Calculated properties

zinc-blende InP [F-43m], interstitial H, in its lowest form at each charge
functional: DD-r2SCAN
relaxation volume (charge state -1, electron reservoir at the VBM): 1.0 Å³
defect relaxation volume in charge state -1 at E$_F$ = E$_{CBM}$: -13.0 Å³
strain derivative of the defect formation energy, dE_f/dε, for biaxial tension in the (001) plane, q = -1, E$_F$ at the VBM: -4 meV/%
rate of change of the formation energy with uniaxial-stress tensile strain along [110], q = -1, Fermi energy at the valence band edge, lowest value over orientations: -8 meV/%
max ∂E$_{form}$/∂ε for [110] uniaxial stress, tension positive, maximum taken over orientations, charge state q = -1, ε$_F$ = VBM: 4 meV/%

W [Im-3m], Sn on W's site next to a vacancy of W, in the lowest form on its migration path
functional: RPBE
remark: the same calculation in PBEsol missed its lab check
Ω$_{rel}$: -1.8 Å³

hcp cobalt metal, nearest-neighbor Ru$_{Co}$–V$_{Co}$ pair, at the global minimum of its migration energy profile
functional: RPBE
remark: a rival form or path lies close; this method missed its lab check
Ω$_{rel}$: 0.8 Å³

4H-carborundum, point defect S$_{Si}$, ground-state configuration in each charge state
functional: r2SCAN
remark: not checked against measurements
relaxation volume (charge state +2, electron reservoir at the VBM): -2.9 Å³
defect relaxation volume in charge state +2 at E$_F$ = E$_{CBM}$: -2.2 Å³
strain derivative of the defect formation energy, dE_f/dε, for biaxial tension in the (001) plane, q = +2, E$_F$ at the VBM: 3 meV/%
slope of defect formation energy vs. tensile strain, uniaxial stress along [100], charge +2, Fermi level at the valence band edge: 1 meV/%